DFT results

## NaAcPo2 [R-3m]
r²SCAN+rVV10 results
one-dimensional rms displacement of Na atoms at 298 K: 0.175 Å
one-dimensional rms displacement of Ac atoms at 298 K: 0.119 Å
one-dimensional rms displacement of Po atoms at 298 K: 0.122 Å

## lanthanum(III) selenite (La2(SeO3)3) [#62]
DFT (r2SCAN) results
one-dimensional rms displacement of La atoms at 298 K: 0.087 Å
one-dimensional rms displacement of Se atoms at 298 K: 0.091 Å
one-dimensional rms displacement of O atoms at 298 K: 0.117 Å

## Bi2P4O13 [C2/c]
DFT (r2SCAN) results
one-dimensional rms displacement of Bi atoms at 298 K: 0.086 Å
one-dimensional rms displacement of P atoms at 298 K: 0.081 Å
one-dimensional rms displacement of O atoms at 298 K: 0.112 Å

## Ta2Se [#129]
r²SCAN+rVV10 results
one-dimensional rms displacement of Ta atoms at 298 K: 0.065 Å
one-dimensional rms displacement of Se atoms at 298 K: 0.076 Å

## chalcopyrite GaAlP2
DFT (r2SCAN) results
one-dimensional rms displacement of Ga atoms at 298 K: 0.084 Å
one-dimensional rms displacement of Al atoms at 298 K: 0.083 Å
one-dimensional rms displacement of P atoms at 298 K: 0.079 Å

## Fr2Ag2ZrSe4 [#21]
r²SCAN+rVV10 results
one-dimensional rms displacement of Fr atoms at 298 K: 0.154 Å
one-dimensional rms displacement of Ag atoms at 298 K: 0.154 Å
one-dimensional rms displacement of Zr atoms at 298 K: 0.101 Å
one-dimensional rms displacement of Se atoms at 298 K: 0.126 Å

## dicalcium germanate (Ca2GeO4) [#14]
DFT (r2SCAN) results
one-dimensional rms displacement of Ca atoms at 298 K: 0.088 Å
one-dimensional rms displacement of Ge atoms at 298 K: 0.069 Å
one-dimensional rms displacement of O atoms at 298 K: 0.099 Å

## Zr3Pd4Bi2Sb2 [I-42m]
DFT (r2SCAN) results
one-dimensional rms displacement of Zr atoms at 298 K: 0.073 Å
one-dimensional rms displacement of Pd atoms at 298 K: 0.081 Å
one-dimensional rms displacement of Bi atoms at 298 K: 0.078 Å
one-dimensional rms displacement of Sb atoms at 298 K: 0.080 Å

## Na6Mg(SO4)4 [P21/c]
DFT (r2SCAN) results
one-dimensional rms displacement of Na atoms at 298 K: 0.138 Å
one-dimensional rms displacement of Mg atoms at 298 K: 0.091 Å
one-dimensional rms displacement of S atoms at 298 K: 0.092 Å
one-dimensional rms displacement of O atoms at 298 K: 0.125 Å

## beta-Li3TaO4 [C2/c]
DFT (r2SCAN) results
one-dimensional rms displacement of Li atoms at 298 K: 0.120 Å
one-dimensional rms displacement of Ta atoms at 298 K: 0.062 Å
one-dimensional rms displacement of O atoms at 298 K: 0.078 Å

## MnP-type PdSn
DFT (r2SCAN) results
one-dimensional rms displacement of Pd atoms at 298 K: 0.089 Å
one-dimensional rms displacement of Sn atoms at 298 K: 0.085 Å

## caesium dihydrogen phosphate (CsH2PO4) [#4]
DFT (r2SCAN) results
one-dimensional rms displacement of Cs atoms at 298 K: 0.168 Å
one-dimensional rms displacement of H atoms at 298 K: 0.189 Å
one-dimensional rms displacement of P atoms at 298 K: 0.145 Å
one-dimensional rms displacement of O atoms at 298 K: 0.194 Å